DFT results

[RPBE on r²SCAN geometries] tungsten mononitride (WN) [Pm-3m], substitutional zirconium impurity at the tungsten site (remark: not checked against measurements): solution energy of Zr relative to bulk Zr and bulk W = -0.80 eV
[DFT (r2SCAN)] tungsten (W) [Im-3m], substitutional rhodium (remark: not checked against measurements): solution energy of Rh relative to bulk Rh = 0.99 eV
[PBEsol on r²SCAN geometries] ZrB2 [P6/mmm], Ge on Zr's site, rich limits set by the pure elements or spontaneous vacancies, ignoring other compounds (remark: not checked against measurements; may not be converged with the cell's size): heat of solution of bulk germanium at the Zr-rich limit = 6.19 eV, heat of solution of bulk germanium at the B-rich limit = 2.94 eV
[RPBE on r²SCAN geometries] palladium silicide (Pd2Si) [P-62m], substitutional indium impurity at the palladium site, most stable of the symmetry-inequivalent sites, chemical-potential limits from the pure elements or the onset of spontaneous vacancies, other compounds neglected (remark: not checked against measurements): heat of solution of bulk indium at the Pd-rich limit = 1.24 eV, heat of solution of bulk indium at the Si-rich limit = 0.25 eV
[RPBE on rescaled r²SCAN geometries] TiTaN2 [I41/amd], V_Ta–F complex, 6 N + 2 Ta + 1 Ti around F, one Ti displaced from its own site to a site of Ta, vacancy formation included, F reference F2(g), removed Ta reference pure Ta (remark: not checked against measurements; the real crystal is probably full of vacancies, unlike this ideal one): E_sol (no ZPE) = -0.07 eV, ZPE-corrected solution energy (ZPE from r2SCAN) = -0.02 eV
[DFT (r2SCAN)] RhSi [Pnma], Pt on Rh's site (remark: not checked against measurements): solution energy of Pt relative to bulk Pt and bulk Rh = 0.15 eV
[PBEsol on r²SCAN geometries] tantalum diboride (TaB2) [P6/mmm], substitutional vanadium impurity at the tantalum site (remark: not checked against measurements): solution energy of V relative to bulk V and bulk Ta = -0.14 eV
[DFT (r2SCAN)] amorphous SiO2 with one added Ta atom, charge +3, Fermi level at the gap centre, ⟨lowest-energy site⟩ averaged over the simulation cells (remark: not checked against measurements; a learned potential made the glass): solution energy relative to bulk Ta = 6.52 eV, solution energy relative to a free tantalum atom = -1.40 eV
[HSE06 on r²SCAN geometries] amorphous GeS2 with one added Rh atom, charge +1, Fermi level at the gap centre, ⟨lowest-energy site⟩ averaged over the simulation cells (remark: not checked against measurements; a learned potential made the glass; the guest binds to a flaw of the glass in some cells; the glass settled further in some cells): solution energy relative to a free rhodium atom = -4.64 eV
[RPBE on rescaled r²SCAN geometries] vanadium aluminum carbide (V2AlC) [P63/mmc], boron trapped by the vanadium vacancy, B neighboring 3 C, incl. V vacancy formation, μ_B from B2H6 with H2 as product, μ_V from pure V (remark: not checked against measurements): E_sol (no ZPE) = 3.60 eV, ZPE-corrected solution energy (ZPE from r2SCAN) = 3.28 eV
[optB86b-vdW on r²SCAN geometries] tantalum hemicarbide (Ta2C) [P-3m1], substitutional iridium impurity at the tantalum site (remark: not checked against measurements): solution energy of Ir relative to bulk Ir and bulk Ta = 1.77 eV
[RPBE on r²SCAN geometries] scandium trialuminide (Al3Sc) [Pm-3m], substitutional beryllium impurity at the aluminum site, Δμ_i ≤ 0 and vacancy E_f ≥ 0 as the only bounds on the rich limits, no limits from other compounds (remark: not checked against measurements): heat of solution of bulk beryllium at the Al-rich limit = 0.68 eV, heat of solution of bulk beryllium at the Sc-rich limit = 0.10 eV